DFT results

lanthanum germanide LaGe (space group Cmcm) | r2SCAN | G 41 GPa | Young's modulus 102 GPa
Ge1 H2 Ni1 Tb1 (space group P6_3/mmc) | phonons alone in r²SCAN, at 300 K | mean free path of conduction electrons at 300 K with the r2SCAN meta-GGA 11.3 nm